Calculations on the initially bare monoclinic ZrO2 (-111) surface at a HF coverage of 1.5 nm⁻² (1.33 nm² slab cell) with r²SCAN+rVV10 yield a mean Bader charge (added F bonded to 1 Zr) of -0.78 e and a mean F-Zr bond length (added F bonded to 1 Zr) of 2.059 Å.
With r²SCAN+rVV10, we obtain for the surface of amorphous Al2O3, initially clean, on which O atoms at an areal density of 9.9 nm⁻² have each been replaced with 2 F (1.11 nm² slab cell) (remark: a rebuilt layer, which a real surface needn't reach; one patch of a glass that a learned potential made; the slab may be too thin) a mean Bader charge (added F bonded to 2 Al) of -0.89 e and a mean F-Al bond length (added F bonded to 2 Al) of 1.819 Å.
With r²SCAN+rVV10, we obtain for the initially bare monoclinic HfO2 (-111) surface at a HF coverage of 5.3 nm⁻² (1.31 nm² slab cell) (remark: a rebuilt layer, which a real surface needn't reach) a mean Bader charge (added H bonded to 1 O) of 0.64 e and a mean H-O bond length (added H bonded to 1 O) of 0.978 Å.
Calculations on H-passivated Si(110) (one H per top Si atom) in which 0.8 H/nm² have been swapped for Br (1.25 nm² slab cell) with r²SCAN+rVV10 yield a mean Bader charge (added Br bonded to 1 Si) of -0.69 e and a mean Br-Si bond length (added Br bonded to 1 Si) of 2.260 Å.
Calculations on bare AlN(10-10) following fluorine adsorption, 19.4 × 10¹⁴ cm⁻² F added (0.93 nm² slab cell) with r²SCAN+rVV10 (remark: a rebuilt layer, which a real surface needn't reach) yield a mean Bader charge (added F bonded to 2 Al) of -0.91 e and a mean F-Al bond length (added F bonded to 2 Al) of 1.819 Å.
Calculations on β-Si3N4(0001) (6.0 NH2/nm², 6.0 NH/nm²) after Br substitution of 4.0 NH2/nm² (1.50 nm² slab cell) with r²SCAN+rVV10 yield a mean Bader charge (added Br bonded to 1 Si) of -0.74 e and a mean Br-Si bond length (added Br bonded to 1 Si) of 2.260 Å.